formula; case; theory; remark; band position (harmonic approximation) [cm-1]
α-quartz SiO2(10-10) with a vicinal OH density of 7.6 per nm²; band of the antisymmetric Si-O stretch of O bonded to two Si (one mode per cell) at the reacting site after the step O-H* + SiMe3(NMe2) → O-SiMe3* + HNMe2, 1.3 nm² cell; PBEsol; "such values missed their lab check in r2SCAN+rVV10; the product may have lower forms"; 981